Computed values

[HISS] Sc4SiPS2 (space group I-4m2), (100) surface, 5.2 Å film: calculated electronic band gap = 0.00 eV